When Ag substituting for Pd (site 4 of 4) in Y3Pd8Au in Cm (1 in 24) is calculated with PBEsol (remark: doubtful: the cells may differ in a second way, such as a distortion that only some of them made, so their differences needn't come from the stated change), the substitution energy E_sub is 0.60 eV. When N incorporated on the O sublattice (site 1 of 4) in Na2ZnGeO4 in #7 (1 in every 16 substituted) is calculated with r2SCAN, the net magnetic moment of the simulation cell (spin only) is 1 Bohr magnetons and the maximum local spin moment is 0.656 Bohr magnetons.